Calculated properties

SrTaNiAs2 (F222) was studied in MACE-MPA-0 (machine-learned potential), where its elastic constant C44 equals 13.89 GPa, its Poisson's ratio (Hill average) equals 0.350, its longitudinal speed of sound in a polycrystal equals 3.724 km/s, its transverse speed of sound in a polycrystal equals 1.788 km/s and its elastic Debye temperature equals 215.8 K.
Within BEEF-vdW, the point defect La_U in UCu2Si2 (No. 139) (1 in 5) is found to have a density of states within about 0.4 eV of the Fermi level of 0.895 states/eV per atom, a spin polarisation near the Fermi level of 68.34 %, a net spin moment of the cell of 9.921 μB and a largest spin moment on one atom of 2.256 μB.
Within mTASK, an atomically thin sheet of Hf5S8Se2 (No. 12) (1 layer) is found to have an electron affinity of 4.5 eV.
Within MACE-MPA-0+D3(BJ) (machine-learned potential), CdZn4S3Te2 (No. 44) (remark: without LO-TO splitting) is found to have a highest zone-center phonon frequency of 287 cm-1.
The point defect Hf_Y in Mg3Y3Pt2Al (No. 157) (1 in 9) was studied in HSE, where its density of states within about 0.4 eV of the Fermi level equals 0.545 states/eV per atom.
Within r²SCAN, the point defect In_i^0 in Ca5InGa2 (No. 69) (32-atom cell) is found to have a largest shift of a host atom of 0.508 Å.
In6AlP7 (No. 160) was studied in GFN1-xTB (tight binding), where its shear modulus (Hill average) equals 25.95 GPa, its Young's modulus (Hill average) equals 69.04 GPa, its elastic constant C11 equals 105.2 GPa, its elastic constant C12 equals 51.81 GPa, its elastic constant C13 equals 44.71 GPa and its elastic constant C33 equals 117.1 GPa.
Within LAK, Fr2SbAs2 (C2/m) is found to have a hole mass (harmonic mean over directions) of 0.596 m_e.
Within r²SCAN, Y3PdZn3Ge2 (No. 189) is found to have a volume of 20 Å³/atom.
Within WC, the (11-20) surface plane of Rh3Zn2Sb (No. 164) (8.7 Å film) is found to have a work function of 4.6 eV.
Within HSE, the point defect Zr_Eu in EuCuOSe (No. 129) (1 in 8) is found to have a net spin moment of the cell of 43 μB and a largest spin moment on one atom of 6.018 μB.
Mn4CoPd2Ni (No. 139) was studied in MACE-MPA-0 (machine-learned potential), where its volume equals 14 Å³/atom.